Compound & Space group & Theory & Cell volume per atom [Å^3/atom] \\
\hline
ilmenite-type TiSnO3 & R-3 & HSE06+D3 & 14.6 \\